rutile TiO$_2$ by GFN1-xTB (tight binding) → energy relative to the Pbcn phase 38.65 meV per atom
α-quartz GeO2 (P3121) by PBE+D3(BJ) (remark: doubtful: it includes the strain energy of another functional's geometry) → energy relative to the Pbcn phase 28.74 meV per atom
monoclinic AlTaO$_4$ (C2/m, no. 12) by GGA-PBEsol → energy relative to the Pbcn phase 3.10 meV per atom